When HfPd₃ in Pm-3m is calculated with rSCAN, the electronic density of states near the Fermi level (within about 0.4 eV) is 0.407 states/eV per atom.
When BaAlAs2O8 in P-3m1 is calculated with SCAN+rVV10, the electronic density of states near the Fermi level (within about 0.4 eV) is 0.556 states/eV per atom.
We ran DFT (LDA) on TiNi₃ in Fmmm and found that its electronic density of states near the Fermi level (within about 0.4 eV) is 0.972 states/eV per atom.
When Co₃Cu in Immm is calculated with DFT-PBEsol, the electronic density of states near the Fermi level (within about 0.4 eV) is 1.191 states/eV per atom, the near-E_F spin polarization is -71.55 %, the max. Γ phonon freq. (computed cell) is 273.7 cm^-1 and the maximum local spin moment is 1.703 μB.
We ran r2SCAN+rVV10 on Mo3Co in Pm-3n and found that its electronic density of states near the Fermi level (within about 0.4 eV) is 0.824 states/eV per atom, its near-E_F spin polarization is -19.84 % and its maximum local spin moment is 1.669 μB.
We ran HISS on Y₆Ge₃Se₂S in C2/m and found that its electronic density of states near the Fermi level (within about 0.4 eV) is 0.125 states/eV per atom and its E_mix (ref. Y₂GeSe and Y₂GeS, both R-3m) is 3.574 meV atom⁻¹.
When BeZnPb2As4 in I-4 is calculated with DFT-PBEsol, the electronic density of states near the Fermi level (within about 0.4 eV) is 0.118 states/eV per atom and the max. Γ phonon freq. (computed cell) is 511.8 cm^-1.
We ran HSE06+D3(BJ) on Nb₃MoS₈ in R3m and found that its electronic density of states near the Fermi level (within about 0.4 eV) is 0.441 states/eV per atom and its max. Γ phonon freq. (computed cell) is 421.6 cm^-1.